Calculated properties

[HSE06-D3(BJ)//r²SCAN+rVV10] silanol-terminated SiO2(101) in the α-cristobalite structure, αOH = 4.9 OH/nm² (single silanols only), reaction O-WCl4* + ZnEt2 → O-WEtCl3* + ZnEtCl (ligand swap with a co-reactant; following O-H* + WCl5 → O-WCl4* + HCl; the grafted W is bonded to one O and one OH of the surface), surface supercell of 1.63 nm² (remark: not checked against measurements): ΔE_ads before reaction (negative if bound) = -0.82 eV, net reaction energy including product desorption, from separated reactants to separated products = -0.83 eV, reaction energy ΔE, separated reactants → separated products, at the most favorable site found = -0.79 eV, reaction energy ΔE, separated reactants → adsorbed products (before desorption) = -1.65 eV, energy required to desorb the gaseous product = 0.82 eV